Computed values

α-cristobalite SiO2 cut along the (101) plane and hydroxylated to 4.9 Q³ Si–OH groups per nm², etch step (*O)3SiF + HCl(g) + NH3(g) → (*O)2SiClF + *OH + NH3(g) (HCl breaking the Si-O back bond, with NH3 as the proton's relay), in-plane cell area of 1.63 nm² by HSE06-D3(BJ)//r2SCAN+rVV10 with a CCSD(T) cluster correction (remark: not checked against measurements; a better way to the gas may need less; the product is barely a minimum) => desorption energy of the gaseous product 0.47 eV
aqueous-phase ligand exchange [Ba(H2O)9]²⁺ + C6H5O7³⁻ → [Ba(C6H5O7)(H2O)5]⁻ + 4 H2O, ligand, in any protonation state: citrate by ωB97M-V/SMD//B3LYP-D4 with 12 explicit outer waters (remark: this method missed its lab check; the method's mean absolute error on like measurements is 2.5 log units) => log10 of the binding constant at 25 °C 5.0, standard Gibbs energy of reaction at 25 °C -28.4 kJ/mol
HfO2 (polar orthorhombic, No. 29) doped with La on 12.5% of cation sites and F on 6.25% of anion sites, fully relaxed, single Hf28La4O60F4 SQS by HSE (remark: not checked against measurements) => Hill bulk modulus 191 GPa, Hill shear modulus 95 GPa
amorphous InGaZnO4 (cooled at 270 K/ps), H that isn't a hydroxyl's at an O vacancy holding one H (charge 0; with one electron trapped on metals) by r²SCAN (remark: not checked against measurements; a learned potential made the glass; such forms are almost never the stable ones; some sites may ionize in a larger cell; some sites aren't minima in HSE06; some sites have a separate and much higher structure than the next lower charge's) => isotropic ¹H hyperfine coupling (mean over the 4 sites where it's bonded to 2 Zn) 39 MHz
amorphous In-Zn oxide (In:Zn = 5:1), O atom (bonded to 2 In and 1 Zn; 3.70 Å from the defect) at an O vacancy holding one H (charge +1; as H on metal; the missing O was bonded to 3 In and 1 Zn; nearest metals In at 2.1 Å, In at 2.2 Å, In at 2.6 Å, Zn at 3.3 Å and In at 3.4 Å) by LAK on r2SCAN geometries (remark: such values missed their lab check; a learned potential made the glass) => quadrupole coupling C_Q of ¹⁷O 3.53 MHz
SnSSe on ZrSe2 with the S plane at the interface (S-Sn-Se upward), AbC AbC stacking, atomic planes listed from the bottom, A/B/C for anions, layers strained to share one in-plane unit cell by rev-vdW-DF2 (remark: not checked against measurements) => valence band maximum relative to the vacuum above -5.560 eV, conduction band minimum relative to the vacuum above -5.373 eV
pristine Mo(110), band of the antisymmetric C-H stretch of CH3 bonded to Pt (2 modes per cell) at the reacting site after the step Pt(MeCp)Me3 → Pt(MeCp)Me2* + Me*, simulation cell of 1.1 nm² by r2SCAN+rVV10 (remark: such values missed their lab check in r2SCAN+rVV10; other bonds also changed, which the equation doesn't show; the product may have lower forms) => harmonic wavenumber (intensity-weighted mean) 3098 cm-1, anharmonic wavenumber (Morse estimate) 2967 cm-1, harmonic wavenumber with D in place of H 2295 cm-1
aqueous cleavage of the Si-O bond of Si(OSi(OH)3)2F-OSi(OH)3 (a cluster model of SiO2) by water (helped by H3PO4), microsolvated by 3 extra waters, 1 mol/L etchant, associative route by ωB97M-V/SMD//B3LYP-D4 (remark: this method missed its lab check) => Gibbs energy of the product complex relative to the separated reactants (25 °C) 33.1 kJ/mol